Simulation summary

According to r2SCAN ΔSCF on r2SCAN+rVV10 geometries, an O atom (in O2; bonded to O) of reacted O3 (split into H2NO (with NH2 from the slab, with no bond to the surface) and O2 (on Ga)) on GaN(10-10) with 1 ML of NH2 on Ga and 1 ML of H on N (1 ML = one per top-layer atom of that element) (θ = 1.01 nm⁻²) (remark: its lab check passed, but had no case like this; other products may be lower; less sure, as electrons probably drifted into a level that the hole pulls down) has a core-level O 1s binding energy (from the vacuum level of the adsorbate-free surface, calibrated to one measured line) of 536.34 eV. According to PBEsol ΔSCF on r2SCAN+rVV10 geometries, a surface O atom (bonded to H and Si, and to Ni of the adsorbate; donating an H bond to O; 0.1 Å below the adsorbate-free surface's top heavy atom) beside the adsorbed product of the step O-Ni(acac)* + N2H4 → O-Ni(NHNH2)* + Hacac (earlier: Ni(acac)2 binds at O-H and loses acac as Hacac) on α-cristobalite SiO2(101) with 4.9 Q³ silanols/nm² (θ = 0.61 nm⁻²) (remark: its lab check passed, but had no case like this; the product may have lower forms) has a core-level O 1s binding energy (from the vacuum level of the adsorbate-free surface, calibrated to one measured line) of 539.38 eV and a core-level O 1s binding-energy shift (relative to the substrate's own line) of 1.44 eV. According to PBEsol ΔSCF on r2SCAN+rVV10 geometries, an O atom (in CO; bonded to C) of the adsorbed product of the step Ni(CO)4 → Ni(CO)3* + CO* on bare Ir(111) (coverage 0.98 per nm²) (remark: its lab check passed, but had no case like this; the product may have lower forms) has a core-level O 1s binding energy (from the Fermi level, calibrated to one measured line) of 532.12 eV. At the r2SCAN ΔSCF on r2SCAN+rVV10 geometries level, a surface O atom (bonded to Ti; accepting an H bond from N, accepting an H bond from O; 0.2 Å below the adsorbate-free surface's top heavy atom) beside the adsorbed product of the step (O)2Ti(NMe2)2* + H2O → (O)2Ti(NMe2)(OH)* + HNMe2 (earlier: Ti(NMe2)4 binds at O-H and loses NMe2 as HNMe2, then the grafted group loses NMe2 as HNMe2 to another O-H) on hydroxylated (001) face of anatase-phase TiO2 bearing 4.7 terminal OH groups per square nanometer (θ = 0.78 nm⁻²) (remark: its lab check passed, but had no case like this; the real surface's full reconstruction is left out; one NMe2 had taken a further hydrogen beforehand, which the equation doesn't show; the product may have lower forms) shows a core-level O 1s binding energy (from the vacuum level of the adsorbate-free surface, calibrated to one measured line) of 535.08 eV, a core-level O 1s binding-energy shift (relative to the substrate's own line) of -0.57 eV, an initial-state part of the O 1s shift (relative to the substrate's own line) of -0.89 eV and a final-state (screening) part of the O 1s shift (relative to the substrate's own line) of 0.32 eV. According to r2SCAN ΔSCF on r2SCAN+rVV10 geometries, a surface O atom (bonded to H and Zn, and to B of the adsorbate; donating an H bond to O; 0.6 Å above the adsorbate-free surface's top heavy atom) beside intact adsorbed BF3 on hydroxylated wurtzite ZnO(0001) (5.6 bridging OH/nm²) (θ = 0.92 nm⁻²) (remark: its lab check passed, but had no case like this; the slab has an unscreened polarization field; the slab's own field lowers the top's lines by roughly 0.2 eV against the substrate's; a bond of the surface opens) has a core-level O 1s binding energy (from the vacuum level of the adsorbate-free surface, calibrated to one measured line) of 535.00 eV, a core-level O 1s binding-energy shift (relative to the substrate's own line) of 1.72 eV and an initial-state part of the O 1s shift (relative to the substrate's own line) of 0.08 eV. According to r2SCAN ΔSCF on r2SCAN+rVV10 geometries, an O atom (in CHO2; bonded to C, and to 2 Y of the surface) of reacted HCOOH (split into CHO2 (on Y) and H (on O)) on hydroxylated bixbyite Y2O3(111), with 3.1 bridging OH per nm² (coverage 0.52 per nm²) (remark: its lab check passed, but had no case like this; other products may be lower) has a core-level O 1s binding energy (from the vacuum level of the adsorbate-free surface, calibrated to one measured line) of 536.11 eV, a core-level O 1s binding-energy shift (relative to the substrate's own line) of 3.22 eV, an initial-state part of the O 1s shift (relative to the substrate's own line) of 1.91 eV and a final-state (screening) part of the O 1s shift (relative to the substrate's own line) of 1.31 eV. According to HSE06 ΔSCF on r2SCAN+rVV10 geometries, a surface O atom (bonded to H and Hf, and to Si of the adsorbate; donating an H bond to F; 0.2 Å above the adsorbate-free surface's top heavy atom) beside reacted SiMe3F (split into C3H9Si (on O) and F (on Hf)) on hydroxylated m-HfO2(-111) slab with 2.3 singly coordinated and 2.3 bridge-bonded OH groups per nm² of surface (θ = 0.76 nm⁻²) (remark: its lab check passed, but had no case like this; other products may be lower) has a core-level O 1s binding energy (from the vacuum level of the adsorbate-free surface, calibrated to one measured line) of 537.67 eV and a core-level O 1s binding-energy shift (relative to the substrate's own line) of 2.48 eV. At the PBEsol ΔSCF on r2SCAN+rVV10 geometries level, a surface O atom (bonded to H, and to Si of the adsorbate; donating an H bond to O; 1.5 Å above the adsorbate-free surface's top heavy atom) beside reacted SiH2 (turned into H3OSi (with OH from the slab, on Si)) on Si(100)-(2×1) with one OH and one H coadsorbed on each dimer in a non-alternating arrangement along the row (θ = 0.85 nm⁻²) (remark: its lab check passed, but had no case like this; the surface is metastable, as it has a lower form; other products may be lower) shows a core-level O 1s binding energy (from the vacuum level of the adsorbate-free surface, calibrated to one measured line) of 536.25 eV.